compound; symmetry; case; method; remark; result
isolated Ne⁰–K⁰ atom pair; -; lowest electronic state found, interaction energy divided by the bare nuclear Coulomb repulsion; scalar-relativistic r2SCAN; not checked against measurements; "screening function (0.4 Å apart) 0.133; screening function (0.45 Å apart) 0.113; screening function (0.5 Å apart) 0.0943; screening function (0.6 Å apart) 0.0632; screening function (0.7 Å apart) 0.0432; screening function (0.8 Å apart) 0.0308"
α-In₂Se₃-like monolayer Ga₂S₃; -; subjected to -4% biaxial strain, after structural optimization of a polar input geometry, tetracoordinate metal beneath hexacoordinate metal; r2SCAN; not checked against measurements; "lattice constant 3.464 Å; thickness between its outer atomic planes 6.04 Å; height of the middle anion above the metals' mean 0.308 Å; out-of-plane 2D polarization (positive upward) -14.88 pC/m; electrostatic potential step (vacuum above minus below) -1.680 V; mean in-plane 2D stress (positive if tensile) -7.57 N/m"
Cu₂Al₃; P3̄m1; Al-on-Cu antisite defect; r2SCAN; -; "relaxation volume (180-site supercell) 9.6 Å³; distance from the defect atom to the nearest Al atom 2.53 Å"
methylated silica glass (SiCOH) with equal numbers of methyl groups and Si atoms (simulation cell Si₂₂C₂₂O₃₃H₆₆); -; reaction Si-CH3 + HCl → Si-Cl + CH4 of one molecule with one Si-CH3 bond, lowest value found among bonds of this type; r2SCAN+rVV10; "barely checked against measurements; the glass is a bond-switching model; probably about 0.2 eV too low, to judge by coupled cluster on molecules"; transition-state energy (relative to the free gas and the empty glass) 1.15 eV
diamond cubic Si; Fd-3m; Sb on Si's site next to interstitial F, charge 0, atom: Sb with 4 Si at 2.56 to 2.71 Å, part of the defect; r2SCAN ΔSCF; "such values missed their lab check, which had only other elements; one k-point can split like atoms by about 0.3 eV"; "core-level Sb 3d binding-energy shift (relative to Sb on Si's site at charge +1) -0.68 eV; initial-state part of the Sb 3d shift (relative to Sb on Si's site at charge +1) -0.68 eV; final-state (screening) part of the Sb 3d shift (relative to Sb on Si's site at charge +1) 0.00 eV"
IrSi; Pnma; free-standing 1.11 nm thick (100) film, 12 atomic layers, both faces Si-terminated and cut 1.00 Å above the next Ir layer, 300 K, current along [001]; PBEsol + non-self-consistent spin-orbit coupling on rescaled r2SCAN geometries; not checked against measurements; "ballistic conductance per width 6.90 G₀/nm; ballistic conductance per cross-sectional area 0.484 ×10¹⁵ S/m²; ratio to the bulk's ballistic conductance per area 1.55; ratio to the bulk's conductivity (at the same constant relaxation time) 1.43"
NH₂NH adsorbed on Mo(110) with an Br precoverage of 6.2 nm⁻²; -; periodic surface cell of 1.12 square nanometres; rev-vdW-DF2; this method missed its lab check on clean surfaces; "formation energy (against NH3(g) and H2(g)) 0.01 eV; change in adsorption energy from the clean surface (positive if weaker) 0.39 eV"
Al(N(CH3)2)(Me-amd) adsorbed on Al/Ni-terminated NiAl(110); -; Me-amd: N,N'-dimethylacetamidinate; rev-vdW-DF2; -; "net Bader charge on the adsorbate 0.40 e; work function change on adsorption (one adsorbate per 1.64 nm²) -1.12 eV; highest harmonic wavenumber of the adsorbate 3054 cm-1"
gas-phase reaction WCl5 + cyclo[CH2SiH2CH2SiH2] → W(CH2SiH2CH2SiH2Cl)Cl4; -; "second reactant: a molecular model of a carbosilane ring of two Si; surface modeled: a low-k organosilicate"; ωB97M-V//ωB97X-D3(BJ) (ωB97X-V for some structures); -; "Eckart tunneling factor at the highest transition state (100 °C) 1; Eckart tunneling factor at the highest transition state (200 °C) 1; Eckart tunneling factor at the highest transition state (300 °C) 1; Eckart tunneling factor at the highest transition state (400 °C) 1"
bare Ru(0001); -; "surface Ru atom (bonded to 9 Ru, and to Ta of the adsorbate; level with the adsorbate-free surface's top heavy atom) beside intact adsorbed Ta(NMe2)5, coverage 0.99 per nm²"; r2SCAN on r2SCAN+rVV10 geometries; at best metastable, as a reacted form is lower; "Bader charge of Ru (ground state) -0.26 e; Bader charge of Ru (with the core hole, counting its charge) -0.52 e"
HfSiO4; I41/amd; interstitial B; r2SCAN with HSE06 band edges; a lower state may be missing; "highest stable charge 3 e; lowest stable charge -3 e"
w-AlN; -; Ru substituting for Al, 1E20 defects/cc, defect charge +1, free-carrier scattering off; HSE06 (partly with r2SCAN force constants) + T-matrix and Boltzmann transport; "the same calculation in r2SCAN missed its lab check on dopants that give free carriers; the defect's scattering is probably a little low; from a small supercell, whose images affect the defect strongly"; "lattice thermal conductivity at 300 K (perpendicular to c) 132 W/(m K); lattice thermal conductivity at 300 K (along c) 130 W/(m K)"